DFT results

* NiV2F12 in P-1, No. 2, neutral vanadium-site vacancy (v(V)), 45-atom cell: DFT (r2SCAN) maximum spin magnetic moment on a single atom 2.060 μB